First-principles data

WMo3P6As2 in Cm, Se substituting for P (site 2 of 6), 1 in 18 by DFT-r2SCAN => DOS within ~0.4 eV of EF 0.175 states/eV per atom
V3C2 (0001) surface in R-3c, no. 167, film 4.6 angstroms in thickness by DFT-r2SCAN => surface energy 3.32 J m⁻²
MgAg4Al2 in R-3m, (0001) surface, 13.9 Å film by r²SCAN+rVV10 => computed energy band gap 0.00 eV
AgCuAsO4 in I-4, no. 82, point defect Pt_Ag, 1/4 substitution by AM05 (remark: doubtful: the moment doesn't fit the electron count, so bands are partly filled on this k-mesh) => net μ_spin per cell 1.761 μB, maximum local spin moment 0.308 μB